DFT results

Formula & Space group & Case & Theory & Remark & Surface formation energy [J/m²] \\
\hline
UCu2P2 & P-3m1 & (11-20) surface, 7.7 Å film & LDA & doubtful: it includes the strain energy of another functional's geometry & 1.54 \\
Ga2GeS & I-42d & (110) surface, 4.0 Å film & MACE-MPA-0+D3(BJ) (machine-learned potential) & - & 0.65 \\
Y7Pd2Se2 & Imm2 & (010) surface, 22.7 Å film & MS-PBEl & doubtful: it includes the strain energy of another functional's geometry & 1.35 \\
IrAu2Zn5 & #139 & (100)-oriented surface, 10.0 Å thick film & GGA-PBEsol & doubtful: the cells may differ in a second way, such as a distortion that only some of them made, so their differences needn't come from the stated change & 1.34 \\
V8Cr & #139 & (100)-oriented surface, 13.3 Å thick film & HSE06 & doubtful: it includes the strain energy of another functional's geometry & 2.46 \\
Ti6RuCu5 & #35 & (010)-oriented surface, 19.6 Å thick film & r²SCAN & - & 1.84 \\
TiNi3Zn2 & #164 & (10-10)-oriented surface, 3.5 Å thick film & HSE06 & doubtful: it includes the strain energy of another functional's geometry & 1.86 \\
AgCu9 & #12 & (010)-oriented surface, 3.6 Å thick film & PET-MAD-S 1.6 (machine-learned potential) & - & 1.65 \\
LaYPS & R3m & (11-20) surface, 10.1 Å film & MS-B86bl & doubtful: it includes the strain energy of another functional's geometry & 1.13 \\
ScPtNiGa & P-6m2 & (11-20) surface, 10.4 Å film & r²SCAN & - & 1.63 \\
HfGeO4 & #113 & (100)-oriented surface, 9.2 Å thick film & LDA & doubtful: it includes the strain energy of another functional's geometry & 1.47 \\
CaMgPd & #62 & (010)-oriented surface, 8.6 Å thick film & GGA-PBEsol & - & 0.96 \\
HfTiMo2N4 & C2/m & (010) surface, 5.8 Å film & GGA-PBEsol & - & 2.33 \\
SrAuCuGe2 & #119 & (100)-oriented surface, 8.7 Å thick film & HSEsol & doubtful: it includes the strain energy of another functional's geometry & 1.03 \\
Cs2PtHgBr6 & #139 & (100)-oriented surface, 15.6 Å thick film & PET-OMat-S (machine-learned potential) & - & 0.08 \\
CrIrNi & #11 & (010)-oriented surface, 6.2 Å thick film & PET-OMat-S (machine-learned potential) & - & 2.46 \\
Si4C3Ge & Pmn21 & (010) surface, 11.5 Å film & GGA-PBEsol & - & 1.24 \\
TiVSn & #139 & (001)-oriented surface, 21.4 Å thick film & SCAN+rVV10 & doubtful: it includes the strain energy of another functional's geometry & 1.17 \\
La4N2O3 & #12 & (010)-oriented surface, 3.7 Å thick film & r²SCAN+rVV10 & - & 1.01 \\
Ca3SiO4Br2 & #2 & (010)-oriented surface, 14.6 Å thick film & HSE06 & doubtful: it includes the strain energy of another functional's geometry & 0.45 \\
MgFeF4 & #15 & (001)-oriented surface, 5.3 Å thick film & r²SCAN+rVV10 & doubtful: it includes the strain energy of another functional's geometry & 0.84 \\
Y2Cu2O5 & #12 & (100)-oriented surface, 5.7 Å thick film & r²SCAN+D3(BJ) & - & 1.05 \\
LiCdPSe4 & #82 & (100)-oriented surface, 15.4 Å thick film & r²SCAN+D3(BJ) & - & 0.38 \\
Al2GeSe & #122 & (110)-oriented surface, 4.1 Å thick film & LDA & doubtful: it includes the strain energy of another functional's geometry & 0.65 \\